DFT results

Calculations on Ti(NMe2)4 adsorbed on bare NiAl(110) (coverage 1.08 per nm², intact) with vdW-DF2 (remark: the same calculation in r2SCAN+rVV10 missed its lab check) yield an adsorption energy (negative if bound) of -0.78 eV.

Calculations on Al dissolved in CMo2 (Pbcn) (element-rich limits at μi = μi(pure element) or where a vacancy formation energy reaches zero, other compounds neglected) with RPBE on r2SCAN geometries (remark: not checked against measurements) yield an equilibrium activation energy of diffusion as an interstitial, from its most stable site (Mo-rich) of 4.97 eV and an equilibrium activation energy of diffusion as an interstitial, from its most stable site (C-rich) of 5.25 eV.

Calculations on the aqueous conversion of [Fe(CN)3(H2O)3]⁻ (octahedral, quintet, ligand bound by 3 C) to [Fe(CN)3(H2O)2]⁻ (trigonal bipyramidal, quintet, ligand bound by 3 C) (balanced by liquid water; ligand, in any protonation state: cyanide) with r2SCAN-D4/SMD//B3LYP-D4 with no outer waters (remark: not checked against measurements; a species may have a lower form) yield a standard Gibbs energy change at 25 °C of -14.4 kJ/mol.

With DFT (PBEsol), we obtain for C2LaNi (Amm2) (relaxed using the r2SCAN functional, a the shortest axis and c the longest) a product ρλ of resistivity and mean free path (constant mean free path, along a) of 12.3 ×10⁻¹⁶ Ω m², a product ρλ of resistivity and mean free path (constant mean free path, along b) of 17.3 ×10⁻¹⁶ Ω m², a product ρλ of resistivity and mean free path (constant mean free path, along c) of 21.1 ×10⁻¹⁶ Ω m² and a product ρλ of resistivity and mean free path (constant mean free path, from the conductivity's mean over directions) of 16.1 ×10⁻¹⁶ Ω m².

Calculations on anti-site disordering in Al2Y (Fd-3m) (chemical long-range order 0.76 on a scale from 0 for random to 1 for ordered) with LDA on PBEsol geometries yield a density of states at the Fermi level of 0.58 states/(eV atom) and an energy above the perfect crystal of 0.164 eV/atom.

Calculations on the open [1-100] step on the (0001) surface of Co (P63/mmc) (unreconstructed monolayer-high steps modeled by a (11-26) vicinal slab with 3.7 Å terraces, mean value for the two steps that alternate) with DFT (PBEsol) (remark: the same calculation in r2SCAN+rVV10 missed its lab check) yield a step formation energy per period of 914 meV and a step formation energy per length of 215.0 meV/Å.

Calculations on gaseous Y(OH)2 (name: dihydroxoyttrium) with ωB97X-D3(BJ) yield a Hirshfeld charge on the Y atom of 0.61 e, a Hirshfeld charge on each hydroxo ligand of -0.31 e, a Hirshfeld spin population on the Y atom of 0.97 and a Hirshfeld spin population on each hydroxo ligand of 0.01.

Calculations on GaN (wurtzite), Dy content 4.17% of cation sites (fully relaxed, single Ga46Dy2N48 SQS) with r2SCAN meta-GGA (remark: not checked against measurements) yield a longitudinal sound speed along c at open circuit of 7.71 km/s.

With r2SCAN+rVV10, we obtain for Sc,Nb-codoped polar orthorhombic HfO2 (Pca2₁) with 6.25% Sc and 6.25% Nb on the cation sites (fully relaxed, single Hf28Sc2Nb2O64 SQS) an effective coordination number of Sc of 6.6, a mean bond length of Sc of 2.153 Å, an effective coordination number of Hf of 6.8, a mean bond length of Hf of 2.129 Å, an effective coordination number of Nb of 6.6 and a mean bond length of Nb of 2.044 Å.

With r2SCAN-D4//ωB97X-D3(BJ), we obtain for the gas-phase dissociative ionization e⁻ + InMe(nBu) → In(nBu) + CH3⁺ + 2 e⁻ (remark: not checked against measurements) a thermochemical threshold energy at 0 K of 11.29 eV.

With r2SCAN meta-GGA, we obtain for a hydrogen–carbon defect pair (H_{i}–C_{Si}) in alpha-quartz O2Si (charge -1, C1 symmetry, local vibrational mode: the 6th highest of 6, in a phonon gap) (remark: its lab check passed, but had no case like this) an isotope shift of the harmonic wavenumber (D in place of the defect's H) of -27.3 cm-1, a harmonic H/D wavenumber ratio (D in place of the defect's H) of 1.030 and an isotope shift of the harmonic wavenumber (¹³C in place of ¹²C at the defect's C) of -16.7 cm-1.

Calculations on the dissociation of adsorbed CH4 into adsorbed CH3 and H on Pt(111) with r2SCAN+rVV10//rev-vdW-DF2 (remark: the same calculation in rev-vdW-DF2 missed its lab check) yield an activation barrier from the adsorbed reactant of 0.57 eV and an energy of the transition state relative to the gas-phase reactant of 0.36 eV.